DFT results

| compound | space group | theory | calculated band gap [eV] |
|---|---|---|---|
| Y$_4$PSe$_2$Te | #10 | TPSS | 0.00 |